Simulation summary

NiAl (CsCl prototype), Σ5 (310)[001] symmetric tilt GB, Zr on Ni site, substituted for Ni where the boundary is most open, one solute atom per 0.78 nm² of grain boundary / r2SCAN (remark: not checked against measurements) / impurity segregation energy with respect to a substitutional lattice site in bulk NiAl (negative if bound): -2.67 eV